r2SCAN on HSE06 geometries run on alpha-alumina, La–La defect pair (La_{Al}–La_{Al}), charge +1, spin 1/2, about C1 symmetry, nucleus: Al with 6 O at 1.85 to 1.99 Å, 1.87 Å from the atom with the most spin (remark: the isotropic part lacks core polarization) finished: ²⁷Al isotropic hyperfine coupling constant = -10.1 MHz, b(²⁷Al) = (A_∥ − A_iso)/2 = 0.58 MHz
HSE06 hybrid DFT run on 2H-aluminum nitride, Ti–Zr defect pair (Ti_{Al}–Zr_{Al}), charge -1, spin 1/2, about Cs symmetry, nucleus: Al with 4 N at 1.87 to 1.88 Å, 2.83 Å from the atom with the most spin, mean of 2 alike (remark: the ground state is unsure; the isotropic part lacks core polarization) finished: ²⁷Al isotropic hyperfine coupling constant = 9.11 MHz, b(²⁷Al) = (A_∥ − A_iso)/2 = 1.31 MHz